clean a-InGaZnO4 slab, surface Zn atom (bonded to 3 O, and to Cl of the adsorbate; 0.8 Å below the adsorbate-free surface's top heavy atom; one of 2 alike) beside reacted Cl2 (split into Cl (on Zn) and Cl (on O and Zn)), coverage 0.86 × 10¹⁴ cm⁻² by r2SCAN ΔSCF on r2SCAN+rVV10 geometries (remark: its lab check passed, but had no case like this; one small patch, and a learned potential made the glass; its calibration, in a metal, may not carry over; other products may be lower) -> Zn 2p3/2 BE (vs. E_vac of the adsorbate-free surface, one-point calibration to experiment) 1028.00 eV
hydroxyl-terminated wurtzite ZnO(0001) with bridging OH at a surface density of 5.6 nm⁻², surface Zn atom (bonded to 3 O; 1.5 Å below the adsorbate-free surface's top heavy atom) beside reacted AlMe2Cl (split into C2H6Al (on O) and Cl (on Zn)), coverage 0.92 × 10¹⁴ cm⁻² by r2SCAN ΔSCF on r2SCAN+rVV10 geometries (remark: its lab check passed, but had no case like this; the slab has an unscreened polarization field; the slab's own field lowers the top's lines by roughly 0.2 eV against the substrate's; its calibration, in a metal, may not carry over; other products may be lower) -> Zn 2p3/2 BE (vs. E_vac of the adsorbate-free surface, one-point calibration to experiment) 1024.84 eV